r²SCAN predicts that Ti4PtGa in I422, tetragonal ((110) biaxial strain, ε = +2.4%) has a lattice constant a of 6.225 Å, a lattice constant c of 5.230 Å, a density of 7.490 g/cm³, a mean distance to the nearest neighbour of 2.665 Å, a shortest distance from Ti to its first shell of neighbours of 2.664 Å and a longest distance from Ti to its first shell of neighbours of 2.728 Å. PBEsol predicts that WV3C2N2 in P-6m2, hexagonal has a density of states within about 0.2 eV of the Fermi level of 0.680 states/eV per atom, a spin polarisation near the Fermi level of -10.72 % and a largest spin moment on one atom of 0.322 μB. r²SCAN predicts that Mg2In2Se3Te2 in P-3m1, trigonal (remark: doubtful: it includes the strain energy of another functional's geometry) has a formation energy of -0.9 eV/atom. LDA predicts that MnRhPtNi in Pmmm has a density of states within about 0.2 eV of the Fermi level of 1.165 states/eV per atom, a mean Fermi velocity of 2.784 10⁵ m/s, a spin polarisation near the Fermi level of 38.71 % and a largest spin moment on one atom of 3.068 μB.